DFT results

With PBEsol, we obtain for Cu at the (21-31) twin boundary in hcp Ru (Γ = 1/0.93 atoms/nm²) (remark: only its sign in r2SCAN was checked against measurements) a Rice-Wang embrittlement energy per solute atom, signed negative for embrittlers and positive for cohesion enhancers, solute at its lowest-energy site on either fracture surface of -0.86 eV. With HSE06 on r2SCAN geometries, we obtain for an In atom (bonded to 5 O; 3.88 Å from the defect) at interstitial H (charge -1; as H on metal; nearest metals In at 1.9 Å, In at 2.3 Å, In at 2.9 Å, Ga at 3.1 Å and Ga at 3.4 Å) in amorphous InGaZnO_x (In/Ga/Zn molar ratio 10/1/1) (remark: such values missed their lab check, which had only other elements; a learned potential made the glass; usually not the lowest form at this charge) a ¹¹⁵In quadrupole coupling C_Q (eQV_zz/h) of -293 MHz. Calculations on CC(C)O(a) → CCO(a) + C(a) on the molybdenum (321) surface with harmonic transition-state theory on rev-vdW-DF2 (remark: this method missed its lab check on barriers) yield a log10(kf/s⁻¹) at 200 °C of 3.2, a log10(kf/s⁻¹) at 300 °C of 5.0, a log10(kf/s⁻¹) at 400 °C of 6.3 and a log10 of the reverse rate coefficient in s⁻¹ per surface site at 300 °C, for unit coverages of the reacting species of 1.9. Calculations on the gas-phase reaction Pt(MeCp)Me3 + H2 → Pt(MeCp)HMe2 + CH4 with r2SCAN-D4//PBE0-D3(BJ) (remark: not checked against measurements) yield a reaction enthalpy at 298 K of -70.1 kJ/mol. Calculations on the B_Si–H_i pair in beta-silicon nitride (charge 0, atom: N with 3 Si at 1.75 Å, 2.0 Å from the defect) with r2SCAN yield a net Bader charge on N in the ground state of -2.30 e and a Bader charge difference Δq of N (defective minus pristine crystal) of 0.01 e. Calculations on a free pair of neutral sodium and thallium atoms (lowest-energy state found, with respect to the isolated atoms) with scalar-relativistic Hartree-Fock (remark: not checked against measurements; lacks spin-orbit coupling, which matters here) yield an interaction energy at a separation of 1.5 Å of 16.17 eV, an interaction energy at a separation of 1.6 Å of 11.42 eV, an interaction energy at a separation of 1.8 Å of 5.959 eV, an interaction energy at a separation of 2 Å of 3.209 eV, an interaction energy at a separation of 2.2 Å of 1.639 eV and an interaction energy at a separation of 2.4 Å of 0.766 eV. With r2SCAN, we obtain for Ir in Fm-3m (under a constant hydrostatic tension of 2 GPa, in tension along [100], other stresses relaxed, stress and strain counted from the hydrostatic state) (remark: past the first instability in r2SCAN) a σ_true at 12.5% tensile strain of 43.7 GPa, a σ_true at 15% tensile strain of 47.1 GPa, a σ_true at 17.5% tensile strain of 49.0 GPa, a σ_true at 20% tensile strain of 50.0 GPa, a σ_true at 22.5% tensile strain of 50.1 GPa and a σ_true at 25% tensile strain of 49.9 GPa. With PBE0-D3(BJ)/SMD//B3LYP-D4 with no outer waters, we obtain for the aqueous conversion of [In(C2H3N3)(H2O)5]³⁺ (octahedral, singlet, ligand bound by 1 ring N, protonated at ring N) to [In(C2H3N3)(H2O)6]³⁺ (pentagonal bipyramidal, singlet, ligand bound by 1 ring N, protonated at ring N) (balanced by liquid water; ligand, in any protonation state: 1,2,4-triazole) (remark: not checked against measurements) a ΔG°(25 °C) of 14.9 kJ/mol. Calculations on Heusler Ni2NbSn (at the r2SCAN equilibrium geometry) with PBEsol + Boltzmann transport with a constant mean free path (remark: the same calculation in r2SCAN missed its lab check; the lattice has imaginary phonons at 295 K in one or more functionals) yield a single-band carrier concentration at 295 K from the absolute value of the mean RH of 1.86 ×10²² cm⁻³ and a Hall mobility per nm of mean free path at 295 K of 3.03 cm² V⁻¹ s⁻¹. Calculations on a Zn atom (bonded to 4 O at 1.91 to 2.05 Å) in amorphous InGaZnO_x (In/Ga/Zn molar ratio 5/1/6) (pristine, quenched model 3) with LAK on r2SCAN geometries (remark: such values missed their lab check; a learned potential made the glass) yield a zinc-67 quadrupolar coupling C_Q of -20.0 MHz. Calculations on the reaction O-H* + HfCl4 → O-HfCl3* + HCl (first ligand exchange) on hydroxylated α-Al2O3(0001), with 5.1 terminal OH and 5.1 bridging OH per nm² (periodic cell with a 1.37 nm² cross section) with HSE06-D3(BJ)//r2SCAN+rVV10 yield a slab LUMO energy relative to vacuum after the reaction step (any gaseous product removed) of -2.26 eV. Calculations on the reaction Zr* + 4 F* + 4 Zn(C2H5)2(g) → Zr vacancy + Zr(C2H5)4(g) + 4 ZnF(C2H5)(g) at a top Zr atom (originally bonded to already come out onto the surface, 6.4 Å from its site, and has 6 F) on F-covered monoclinic ZrO2(-111), 18.0 F atoms/nm² (1.33 nm² supercell with the surface rebuilt) with ωB97M-V//r2SCAN+rVV10 (remark: r2SCAN+rVV10 missed its lab check on which materials etch; the surface has many rebuilt forms, and lower ones may exist; the surface is metastable, as it has a lower form) yield an overall energy of reaction per atom etched of 7.68 eV.